Computed values

ZnSiAs2 in R3m, Ag substituting for Zn, 1 in 7 by r²SCAN -> density of states within about 0.4 eV of the Fermi level 0.194 states/eV per atom
Bi3GaBr3 in Pm-3m by GGA-PBEsol -> density of states within about 0.4 eV of the Fermi level 0.492 states/eV per atom
Pd3AuInSn in P3m1, neutral In vacancy, 36-atom cell by GGA-PBE -> density of states within about 0.4 eV of the Fermi level 0.439 states/eV per atom
LaPt₅ in P6/mmm, copper on the platinum site (Cu_Pt) (6-fold site), 10% Cu by SCAN -> density of states within about 0.4 eV of the Fermi level 0.596 states/eV per atom
B2 ZrRu in Pm-3m by r²SCAN+D3(BJ)-ATM -> density of states within about 0.4 eV of the Fermi level 0.297 states/eV per atom
Ta₂NbC₃ in P3̄m1, neutral niobium vacancy (V_Nb), 24-atom cell by GGA-PBE -> density of states within about 0.4 eV of the Fermi level 0.280 states/eV per atom
famatinite-type Cu₃SbSe₄, zinc on the copper site (Zn_Cu) (site 1 of 2), 1 in 12 by GGA-PBEsol -> density of states within about 0.4 eV of the Fermi level 0.381 states/eV per atom
nisbite (nickel diantimonide) by MS2 -> density of states within about 0.4 eV of the Fermi level 0.430 states/eV per atom
α-Zr in P63/mmc, (11-20) surface, 4.8 Å film by PBEsol+SOC -> density of states within about 0.4 eV of the Fermi level 1.652 states/eV per atom
ordered Ta₀.₄Nb₀.₆N in P6̄m2, carbon on the nitrogen site (C_N) (next to 3 Nb and 3 Ta), 20% C by GGA-PBEsol -> density of states within about 0.4 eV of the Fermi level 0.282 states/eV per atom
Pb2Ge5Si5 in P3m1, Ga substituting for Pb (site 2 of 2), 1 in 6 by GGA-PBEsol -> density of states within about 0.4 eV of the Fermi level 0.102 states/eV per atom
Pt₃PdSi₄ in Pm by GGA-PBE -> density of states within about 0.4 eV of the Fermi level 0.256 states/eV per atom
ZrTiNO in R3m, niobium on the titanium site (Nb_Ti), 25% Nb by GGA-PBEsol -> density of states within about 0.4 eV of the Fermi level 0.411 states/eV per atom
tetrataenite (FeNi) by vdW-DF-cx -> density of states within about 0.4 eV of the Fermi level 0.797 states/eV per atom, spin polarisation near the Fermi level -27.84 %, largest spin moment on one atom 2.567 μB; vs measured: Fe0.5Ni0.5 (alloy, Fm-3m): ordered moment 2.6 μB (for Fe, neutron diffraction and magnetometry)
SnPt₃S₂Se₆ in P3m1 by r²SCAN+D3(BJ) -> density of states within about 0.4 eV of the Fermi level 0.117 states/eV per atom
NbMoGe4 in Pmc21 by GGA-PBEsol -> density of states within about 0.4 eV of the Fermi level 0.369 states/eV per atom